r2SCAN+D4 predicts that SiSe2 (Fdd2) has a computed smallest direct gap of 2.73 eV. HSE06 predicts that orthorhombic ThBe$_4$N$_4$ (Cmmm, No. 65) has a computed smallest direct gap of 2.49 eV and a computed band-gap energy (incl. SOC) of 2.34 eV.